Calculated properties

Task: estimate the r²SCAN+D4 result for the (0001) surface of Bi4As2Se3 (P-3m1).
Answer: surface energy per unit area 0.1 J/m^2